We ran LAK on r²SCAN geometries on an In atom (bonded to 6 O; 3.74 Å from the defect) at an O vacancy holding one H (charge -1; as H on metal; the missing O was bonded to 2 In, 1 Ga and 1 Zn; nearest metals Ga at 2.1 Å, In at 2.1 Å, Zn at 2.5 Å, In at 2.5 Å and In at 3.6 Å) in amorphous In-Ga-Zn oxide (In:Ga:Zn = 3:2:1) (remark: such values missed their lab check, which had only other elements; a learned potential made the glass; metals trap two of the electrons, and in HSE06 such forms are almost never as stable as charge +1; includes a lasting rearrangement of the glass; the sign means little, as η is near 1) and found that its ¹¹⁵In quadrupolar coupling constant C_Q is 142 MHz.

We ran r2SCAN on the zirconium-silicon pair (Zr_Al–Si_Al) in corundum (alumina) (most stable geometry for each charge state) (remark: not checked against measurements) and found that its relaxation volume of the defect with charge -2, electron chemical potential at the VBM is 26.9 Å³, its trace of the relaxation volume tensor for q = -2, EF at the CBM is 11.0 Å³, its change in formation energy per unit tensile biaxial strain in the (001) plane for charge state -2 with the Fermi level at the valence band maximum is -1080 meV/% and its strain derivative of the defect formation energy under uniaxial tension along [100], charge state -2, Fermi level at the VBM is -381 meV/%.